DFT results

| Formula | Symmetry | Functional | Electronic dielectric permittivity εel (r2SCAN meta-GGA) |
|---|---|---|---|
| MgS4 | C2, No. 5 | DFT (r2SCAN) | 5.03 |